Computed values

O3-NaScO2 (R-3m) | hybrid DFT (HSE06) | theoretical minimum vertical band gap 6.578 eV
monoclinic Hf2NbNiSi4 (Pm) | r2SCAN+rVV10 | theoretical band gap 0.00 eV
tetragonal InGa2N3 (I-4m2), -1% (001) biaxial strain | GW (G0W0 from PBE) | theoretical minimum vertical band gap 1.465 eV
orthorhombic GaAl2P2Sb (Imm2), lattice fixed to that of GaAl2P2As | vdW-DF | theoretical band gap 0.94 eV
tetragonal BiBa2NbO6 (P4/mmm) | MACE-MPA-0 (machine-learned potential) | atomic volume 16.4 A^3/atom
GaAl3O6 (R3) | DFT (PBE) | G_Hill 127.2 GPa | Hill Young's modulus EH 320.4 GPa | single-crystal elastic constant C11 422.1 GPa | single-crystal elastic constant C12 153.7 GPa | single-crystal elastic constant C13 109.1 GPa
trigonal ordered AlSe0.75S0.25 (P3m1), +1.5% (0001) biaxial strain | DFT (LDA) | me* 0.69 m0
antifluorite dilithium selenide | DFT (PBEsol) | direction-averaged hole mass mh (harmonic mean) 0.559 m0
cubic strontium titanium trioxide, -1.5% (111) biaxial strain | DFT (PBE) | theoretical minimum vertical band gap 2.105 eV [experiment: unstrained SrTiO3 (cubic perovskite, Pm-3m): smallest direct gap = 3.75 eV (Γ-Γ)]
K2TaNbO6 (P4mm), +1% biaxial strain in the (001) plane | DFT (PBE) (remark: doubtful) | direction-averaged hole mass mh (harmonic mean) 1.562 m0
orthorhombic SbB7N8 (Amm2) | rev-vdW-DF2 | mass per unit volume 3.182 g/cm3 | mean NN distance 1.488 angstrom | a-axis length 2.583 angstrom | c lattice constant 9.543 angstrom | mean distance d_avg of the 3 nearest atoms from the Sb site 2.005 angstrom
orthorhombic BaFe2S3 (Cmcm), lattice fixed to that of BaFe2Se3 | AM05 | density of states within about 0.4 eV of the Fermi energy 0.684 states/eV per atom
trigonal Ti3Fe6Sn2C (P-3m1) | DFT (PBEsol) | a-axis length 4.122 angstrom | c lattice constant 9.926 angstrom | mass per unit volume 8.279 g/cm3 | mean NN distance 2.305 angstrom
trigonal BaSrCaMgGe2O8 (P3m1) | MACE-MPA-0 (machine-learned potential) (remark: without LO-TO splitting) | top zone-centre optical mode 794 cm-1
monoclinic Ba2SrTi3O9 (Pm), -2.4% (001) biaxial strain | DFT (r2SCAN) | longest center-to-vertex distance in the Ba coordination polyhedron 2.980 angstrom | relative change in the (001) interplanar spacing 3.736 %
trigonal CoIrNiSi6 (P3m1) | DFT (PBEsol) | atomic volume 13.6 A^3/atom